When WV2B6 in P6/mmm is calculated with HSE06, the density of electronic states g(E) within roughly 0.2 eV on either side of the Fermi level is 0.270 states/eV per atom. We ran PBEsol on Cs4Br2IClF4 in Amm2 (remark: without LO-TO splitting) and found that its highest-frequency Γ mode without LO–TO splitting is 333 1/cm. When Na3VS3Se in R3m is calculated with MACE-MPA-0 (machine-learned potential), the ΔE_f is -1.0 eV per atom. When In2Si2O7 in C2/m (-2.4% axial strain along [010] at fixed cross-section) is calculated with GLLB-SC, the calculated E_g is 5.7 eV. When intermetallic ScCuGa2 in R-3m is calculated with r²SCAN, the resistivity ρ at 300 K is 19 μΩ cm. We ran HSE06 on rock salt BaO (biaxial ε_∥ = -0.5%, (001) plane) and found that its calculated E_g^dir is 3.229 eV. When unstrained BaO (NaCl type, Fm-3m) is measured, the smallest direct gap is 3.98 eV (single crystal, 2 K, direct gap at X point). We ran SevenNet-l3i5 (machine-learned potential) on ZnSnSeO6 in P312 and found that its ΔE_f is -1.0 eV per atom. We ran optB86b-vdW on TiV2C2 in Immm and found that its ΔE_f is -0.7 eV per atom. When copper aluminum telluride (CuAlTe2) in R-3m is calculated with PBEsol, the volume is 22 Å3/atom. We ran MACE-MPA-0 (machine-learned potential) on CsRbCd2Bi2 in P4mm and found that its G_Hill is 7.41 GPa, its Hill-averaged Young's modulus is 19.03 GPa, its C11 is 28.33 GPa, its C12 is 9.73 GPa, its C13 is 9.65 GPa and its C33 is 19.83 GPa. We ran PBEsol on CsKAuBi in Ama2 (remark: doubtful) and found that its m_h* (harmonic average over directions) is 0.995 mₑ. When fluorite-type PtAl2 in Fm-3m (-3.6% axial strain along [001] at fixed cross-section) is calculated with MEAM (force field), the minimum optical phonon frequency ω_min at the Γ point (imaginary modes negative) is 351.1 1/cm. When intermetallic CaNiAg4 in P-6m2 is calculated with HSE06 (remark: doubtful: it includes the strain energy of another functional's geometry), the ΔE_f is 0.0 eV per atom. We ran HSE06 on rubidium sodium indium chloride (Rb2NaInCl4) in P2/m and found that its ΔE_f is -1.7 eV per atom. When NiPt3As8 in R-3 is calculated with SevenNet-l3i5 (machine-learned potential), the K_0 is 132 GPa. We ran PBEsol on vacancy-ordered double perovskite K2RuBr6 and found that its volume is 29 Å3/atom. When palladium mercury oxide (Pd3HgO6) in Cmmm is calculated with r²SCAN+rVV10, the volume is 12 Å3/atom. When VMoS4 in Amm2 (on the lattice of WMoS4) is calculated with LDA, the density of electronic states g(E) within roughly 0.2 eV on either side of the Fermi level is 0.525 states/eV per atom. We ran rVV10 on ZrTiSe4Br4 in C2 and found that its minimum optical phonon frequency ω_min at the Γ point (imaginary modes negative) is 52.76 1/cm. We ran HSE12s on B2AsSb in R3m and found that its calculated E_g is 1.2 eV. When Ba2PI in R3m is calculated with r²SCAN, the minimum optical phonon frequency ω_min at the Γ point (imaginary modes negative) is 51.95 1/cm, the Tr(κ_L)/3 at room temperature is 1.566 W/(m K), the lattice thermal conductivity perpendicular to the c axis at room temperature is 1.901 W/(m K), the lattice thermal conductivity κ_L along c at room temperature is 0.897 W/(m K) and the average lattice thermal conductivity of the isotopically pure crystal at room temperature is 1.570 W/(m K). When AlB3N4 in P-43m ([110] axis strained uniaxially by -1.5%) is calculated with PET-OMAD-S+D3(BJ) (machine-learned potential), the strain energy is 2.943 meV per atom and the stress along the uniaxial loading direction (positive for tension) is -9.402 GPa. We ran PBEsol on intermetallic BaMg2Cu2 in Fmmm and found that its density of electronic states g(E) within roughly 0.4 eV on either side of the Fermi level is 0.562 states/eV per atom. We ran vdW-DF2 on intermetallic Hf3RuIn2 in P4/mmm and found that its volume is 22 Å3/atom.